In7P2As2Sb3 (#160), uniaxially strained by +2.4% along [0001], zero transverse strain
functional: PET-OMat-S (machine-learned potential)
frequency of the lowest Γ-point optical mode (negative values denote imaginary frequencies): 22.16 cm^-1

CaHe2HfF6 (#225)
functional: r²SCAN
remark: doubtful
average electron effective mass: 2.38 m₀

In3GaAs3Sb (Pm), -1.5% uniaxial strain along [001]
functional: r²SCAN
unit-cell parameter a: 7.486 angstrom
unit-cell parameter b: 4.340 angstrom
c lattice constant: 7.402 angstrom
crystal density: 5.547 g/cm3
mean NN distance: 2.582 angstrom
minimum first-shell coordination distance d_min of Sb: 2.626 angstrom

Ga3PNSb (Cm)
functional: HISS+SOC
calculated band gap Eg: 0.00 eV